[GGA-PBEsol] SmAgPb [P6_3mc]: magnetization M = 1.91 μB/atom
[HSE06] MgMnSe2 [P4/mmm], superlattice with a 3 + 3 repeat (remark: not the ground state): magnetization M = 1.25 μB/atom
[AM05] Fe2Co4AlGa [P4/mmm], superlattice with a 1 + 1 repeat: magnetization M = 1.25 μB/atom
[r²SCAN+rVV10] ZrVTe4 [P-3m1], superlattice with a 2 + 2 repeat: magnetization M = 0.22 μB/atom
[HSE06] Ni3Pd3Cd2 [P-6m2], superlattice with a 1 + 1 repeat: magnetization M = 0.38 μB/atom
[HSE06] Ag2AlFeS4 [I-4]: magnetization M = 0.62 μB/atom
[GGA-PBEsol] Fe4Pt6CoNi [P4/mmm], superlattice with a 1 + 1 repeat: magnetization M = 1.32 μB/atom
[AM05] Y2Co3RuSi4 [P-4m2]: magnetization M = 0.02 μB/atom